crystal	system	method	remark	result
InP (indium(III) phosphide)	fluorine interstitial (Fᵢ), charge state -1, free-carrier scattering neglected, defect concentration 1 × 10²⁰ cm⁻³	PBEsol (partly with r2SCAN force constants) + T-matrix and Boltzmann transport	the same calculation in r2SCAN missed its lab check on dopants that give free carriers; the defect's scattering is probably a little low	κL (300 K, massless defect, IFC perturbation only) 30.7 W/m-K
amorphous InGaZnO_x (In/Ga/Zn molar ratio 1/1/4)	O vacancy (charge +1; the missing O was bonded to 2 In and 2 Zn; nearest metals In at 1.7 Å, Zn at 2.0 Å, Zn at 2.3 Å, Ga at 3.0 Å and In at 3.1 Å)	HSE06 on r2SCAN geometries	not checked against measurements; a learned potential made the glass; this form is never the stable one in HSE06	In, Ga and H hyperfine-induced ESR width (SD of the full spectrum about its centre) 267.1 mT; RMS field spread σB of the whole In, Ga and H EPR hyperfine pattern about its center of gravity (largest single-nucleus contribution excluded) 8.2 mT; normalized participation ratio of the spin density (~160-atom cell) 0.056
anatase-phase TiO₂ with 2 Ga substituted for Ti and 1 O atom removed in a cell of 12 formula units	minimum-energy configuration among those examined, no residual stress, sp. gr. C2/m	DD-PBE0 on r2SCAN+rVV10 geometries	not checked against measurements	calculated bandgap 4.2 eV
Ga(NH₂)⁺ formation from gas-phase GaCl(NH₂) (e⁻ + GaCl(NH₂) → Ga(NH₂)⁺ + Cl + 2e⁻)	-	ωB97M-V//ωB97X-D3(BJ)	not checked against measurements	thermochemical reaction threshold ΔE(0 K) 10.88 eV